Calculated properties

formula  symmetry  system  method  remark  result
PdScSn  P-62c, hexagonal  -  r2SCAN+rVV10  doubtful  density of states within about 0.4 eV of the Fermi level 0.382 states/eV per atom
Al2Pd  Pnma, orthorhombic  Li replacing Pd, substituted fraction x = 1/8  hybrid DFT (HSE06)  -  density of states within about 0.4 eV of the Fermi level 0.198 states/eV per atom
La2Pd4Ge3Si  P-4m2  neutral La vacancy, 30-atom cell  optB88-vdW  -  density of states within about 0.4 eV of the Fermi level 0.520 states/eV per atom
Al4Ir2Rh  P2/m, monoclinic  -  DFT (PBEsol)  -  density of states within about 0.4 eV of the Fermi level 0.394 states/eV per atom; energy of mixing from Ir3Al4 and Rh3Al4 in the R-3m structure 6.915 meV/atom
As4IrNi3Y2  P-4m2, tetragonal  neutral As-on-Ni antisite (4-fold site), calculated in a cell of 30 atoms  HISS  -  density of states within about 0.4 eV of the Fermi level 0.300 states/eV per atom
Ba9In4  P-1  neutral In vacancy, 26-atom cell  BEEF-vdW  -  density of states within about 0.4 eV of the Fermi level 1.183 states/eV per atom
Ni2RhRu3  Pm, monoclinic  -  r2SCAN+rVV10  doubtful: a missing or small moment may come from starting with too little spin, or none  density of states within about 0.4 eV of the Fermi level 1.265 states/eV per atom
CMgScY2  P4/mmm, tetragonal  Cd replacing Sc, substituted fraction x = 1/6  DFT (r2SCAN)  -  density of states within about 0.4 eV of the Fermi level 0.775 states/eV per atom
Ag2Pd9Sc  P4/mmm, tetragonal  Au replacing Ag, substituted fraction x = 1/8  HSEsol  -  density of states within about 0.4 eV of the Fermi level 0.620 states/eV per atom
Cu3La3Pd  C2, monoclinic  -  r2SCAN+D3(BJ)-ATM  -  density of states within about 0.4 eV of the Fermi level 0.789 states/eV per atom
MoNbPt14  P4/mmm, tetragonal  -  HSEsol  -  density of states within about 0.4 eV of the Fermi level 0.635 states/eV per atom
Fe2ZnAl  P4/mmm  neutral Zn-on-Al antisite, 32-atom cell  DFT (PBEsol)  -  density of states within about 0.4 eV of the Fermi level 0.719 states/eV per atom; spin polarisation near the Fermi level -54.75 %; net spin moment of the cell 32.54 μB; largest spin moment on one atom 2.149 μB